Task: estimate the r²SCAN result for hexagonal Mn1 Sn1 Zr1 [P63/mmc, No. 194].
Answer: ε2^inter(3 eV) 13 and ε2^inter(5 eV) 10